Q: What does DD-PBE0 give for Cl occupying the oxygen site in a-InGaZnO4 (at an O site originally bonded to Ga at 1.93 Å, Zn at 1.95 Å, Ga at 1.97 Å) (remark: a learned potential made the glass; not checked against measurements; one site in one model)?
A: The reaction energy of filling the O vacancy (negative if favourable) (from ½Cl2, charge 0 when empty and +1 when filled, Fermi level at the conduction band minimum) is -2.23 eV and the reaction energy of filling the O vacancy (negative if favourable) (from ½Cl2, charge +2 when empty and +1 when filled, Fermi level at the conduction band minimum) is -1.87 eV.